First-principles data

| compound | case | theory | remark | result |
|---|---|---|---|---|
| Mo(N(CH3)2)4 adsorbed on Mo(110) precovered with 11.4 O per nm² | 1.75 nm² cell | rev-vdW-DF2 | includes a transfer of charge that depends on the cell, and is probably overstated; an adsorbed state may be short-lived; it may split as it lands; the layer has a lower arrangement that the search missed | net Bader charge on the adsorbate 0.97 e; work function change on adsorption -2.46 eV; highest harmonic wavenumber of the adsorbate 3049 cm-1 |
| Hf(CH2)(CH3) adsorbed on HfN(100) exposing both Hf and N atoms | - | rev-vdW-DF2 | - | net Bader charge on the adsorbate -0.54 e; work function change on adsorption (one adsorbate per 1.03 nm²) 0.42 eV; highest harmonic wavenumber of the adsorbate 2990 cm-1 |
| distorted cubic TaN(100), bare, with adsorbed O3 | coverage 0.65 per nm², intact | r2SCAN+rVV10 | the thin slab distorts; the surface is metastable, as it has a lower form; at best metastable, as a reacted form is lower in r2SCAN+rVV10 | net Bader charge on the adsorbate -1.28 e; work function change on adsorption 0.59 eV |
| COOH(ads) on PhEt/Ru(0001) (PhEt coverage 1.3 nm⁻²) | 1.59 nm² cell, PhEt: ethylbenzene | rev-vdW-DF2 | - | net Bader charge on the adsorbate -0.49 e; work function change on adsorption 0.12 eV; highest harmonic wavenumber of the adsorbate 3520 cm-1 |